First-principles data

compound & space group & functional & result \\
\hline
(010)-oriented Y2Ca3Ge5 surface & Cmcm & r2SCAN & surface energy σ 0.53 J m⁻² \\
Al2CoO4 & P4122 & r²SCAN+U+rVV10 & net spin moment 0.00 μB/atom \\
(010)-oriented PbRaS2 surface & P21/c & r2SCAN & surface energy σ 0.22 J m⁻² \\
Na7Be8GaCmO4(AsO4)7 & C2 & PBE0 & V/N 12.4 A^3/atom \\